Calculations on orthorhombic Be2CuScTe4 (Aem2) with SevenNet-0+D3(BJ) (machine-learned potential) yield an energy of formation of -0.41 eV/atom. With r²SCAN, we obtain for TiAlBr6 (R-3) an energy of formation of -1.35 eV/atom. Calculations on tetragonal KAg2PO4 (I-42m) with LAK (remark: doubtful: it includes the strain energy of another functional's geometry) yield an energy of formation of -1.77 eV/atom. Calculations on CoGeNi2Si4 (Pmm2) with PET-OMat-S (machine-learned potential) yield an energy of formation of -0.14 eV/atom.